DFT results

Calculations on Zr3TaRu4 in Pmmm with r2SCAN yield a formation energy of -0.62 eV/atom.
With r2SCAN, we obtain for layered perovskite Pr₂Ti₂O₇ a formation energy of -3.57 eV/atom.
With r2SCAN, we obtain for TlRe₂O₂F₆ in No. 12 a formation energy of -2.11 eV/atom.
Calculations on Y₃Pd₂Zn in No. 123 with r2SCAN yield a formation energy of -0.72 eV/atom.
With r2SCAN, we obtain for ScFeRu in Imma a formation energy of -0.34 eV/atom.
Calculations on Sc₃CoAs₂ in No. 62 with r2SCAN yield a formation energy of -1.09 eV/atom.
With r2SCAN, we obtain for Hf₂BN in No. 63 a formation energy of -1.34 eV/atom.
Calculations on Ti₃Ag in No. 223 with r2SCAN yield a formation energy of 0.03 eV/atom.
With r2SCAN, we obtain for Pt₁₂CuIn₃ in No. 123 a formation energy of -0.34 eV/atom.
Calculations on Ti₅MoMn₄ in No. 123 with r2SCAN yield a formation energy of -0.10 eV/atom.
With r2SCAN+rVV10, we obtain for C₂₈H₂₄O₄ in No. 2 a formation energy of -0.12 eV/atom.
With r2SCAN, we obtain for MnNi₁₂Sb₃ in No. 123 a formation energy of -0.12 eV/atom.